{"compound": "orthorhombic Al4NiSr(0 0 1) surface", "space_group": "Pmma, #51", "method": "DFT-r2SCAN", "adsorption energy of the undissociated NH3 molecule with the r²SCAN meta-GGA [eV]": -0.74}
{"compound": "cubic perovskite CrSrO3(2 1 1) surface", "method": "DFT-r2SCAN", "adsorption energy of the undissociated NH3 molecule with the r²SCAN meta-GGA [eV]": -0.80}
{"compound": "Nb4O5", "space_group": "Cmmm", "system": "(010) surface", "method": "DFT-r2SCAN", "adsorption energy of the undissociated NH3 molecule with the r²SCAN meta-GGA [eV]": -0.94}
{"compound": "NaCl-type ScO(1 0 0) surface", "method": "DFT-r2SCAN", "adsorption energy of the undissociated NH3 molecule with the r²SCAN meta-GGA [eV]": -1.22}
{"compound": "monoclinic EuSbO4(1 0 0) surface", "space_group": "P21/c, #14", "method": "DFT-r2SCAN", "adsorption energy of the undissociated NH3 molecule with the r²SCAN meta-GGA [eV]": -0.92}
{"compound": "monoclinic FeMnSi2(0 1 0) surface", "space_group": "P21, #4", "method": "DFT-r2SCAN", "adsorption energy of the undissociated NH3 molecule with the r²SCAN meta-GGA [eV]": -1.01}
{"compound": "HfZrO", "space_group": "P21/c", "system": "(011) surface", "method": "DFT-r2SCAN", "adsorption energy of the undissociated NH3 molecule with the r²SCAN meta-GGA [eV]": -1.13}
{"compound": "cubic AlNbNi2(1 1 0) surface", "space_group": "Fm-3m, #225", "method": "DFT-r2SCAN", "adsorption energy of the undissociated NH3 molecule with the r²SCAN meta-GGA [eV]": -1.33}
{"compound": "Sc4As3Se", "space_group": "Cmmm", "system": "(010) surface", "method": "DFT-r2SCAN", "adsorption energy of the undissociated NH3 molecule with the r²SCAN meta-GGA [eV]": -1.05}
{"compound": "Ba4Mg", "space_group": "I4/mmm", "system": "(001) surface", "method": "DFT-r2SCAN", "adsorption energy of the undissociated NH3 molecule with the r²SCAN meta-GGA [eV]": -0.53}
{"compound": "orthorhombic GaCo3Mn2(0 1 0) surface", "space_group": "Cmmm, #65", "method": "DFT-r2SCAN", "adsorption energy of the undissociated NH3 molecule with the r²SCAN meta-GGA [eV]": -0.77}
{"compound": "hexagonal CoMnGe(0001) surface", "space_group": "P63mc, #186", "method": "DFT-r2SCAN", "adsorption energy of the undissociated NH3 molecule with the r²SCAN meta-GGA [eV]": -0.90}
{"compound": "tetragonal Zr2P3S(0 0 1) surface", "space_group": "P4mm, #99", "method": "DFT-r2SCAN", "adsorption energy of the undissociated NH3 molecule with the r²SCAN meta-GGA [eV]": -0.73}
{"compound": "tetragonal Bi2La4O(0 0 1) surface", "space_group": "I4/mmm, #139", "method": "DFT-r2SCAN", "adsorption energy of the undissociated NH3 molecule with the r²SCAN meta-GGA [eV]": -0.85}
{"compound": "Th2Co2Tl", "space_group": "Cmmm", "system": "(010) surface", "method": "DFT-r2SCAN", "adsorption energy of the undissociated NH3 molecule with the r²SCAN meta-GGA [eV]": -0.64}
{"compound": "C40 NbSi2", "space_group": "P6222", "system": "(11-21) surface", "method": "DFT-r2SCAN", "adsorption energy of the undissociated NH3 molecule with the r²SCAN meta-GGA [eV]": -1.37}